Computed values

HISS predicts that a (10$\bar{1}$0)-oriented surface of trigonal strontium silver copper antimonide (SrAgCu$_2$Sb$_2$) (P$\bar{3}$m1, #164) (film thickness 7.6 Å) (remark: doubtful: it includes the strain energy of another functional's geometry) has a surface energy per unit area of 0.7 J/m2.
HSE06 predicts that the (100) surface of LaRuCoB2 (I-4m2) (5.6 Å film) (remark: doubtful: it includes the strain energy of another functional's geometry) has a surface energy per unit area of 2.4 J/m2.